Calculated properties

Formula, Space group, System, Theory, Result
FePt5, #65, -, r2SCAN+rVV10, density of states within about 0.2 eV of the Fermi level 0.749 states/eV per atom; spin polarisation near the Fermi level -12.79 %; largest spin moment on one atom 3.487 μB
MnFe3, #51, uniaxial strain ∥ [100]: +4.5%, DFT-r2SCAN, net moment 2.93 μB/atom